{"compound": "NaAu3ZrTe4", "space_group": "P-43m", "system": "neutral Na vacancy, 36-atom cell, from the pure elements", "method": "hybrid DFT (HSE06)", "remark": "doubtful: it includes the strain energy of another functional's geometry", "formation energy [eV]": 1.80}